| Crystal | Case | Functional | Remark | Result |
|---|---|---|---|---|
| Si (silicon) | pair made of a Fe interstitial defect and an Al substitutional, charge 0, spin 3/2, about Cs symmetry, nucleus: Si with 4 Si at 2.32 to 2.35 Å, 4.82 Å from the atom with the most spin | DD-PBE0 on HSE06 geometries | the isotropic part lacks core polarization | isotropic ²⁹Si hyperfine coupling a -8.57 MHz; axial ²⁹Si hyperfine coupling b (A∥ = a + 2b) -1.82 MHz |
| the reaction cyclo[C(C(CH2)2)CHCHC(CH3)CHCH]* + O* → cyclo[C(C(CH2)2)CCHC(CH3)CHCH]* + OH* on Ru(10-15) | - | optB88-vdW//rev-vdW-DF2 | the same calculation in rev-vdW-DF2 missed its lab check | activation barrier from the separately adsorbed reactants 1.67 eV |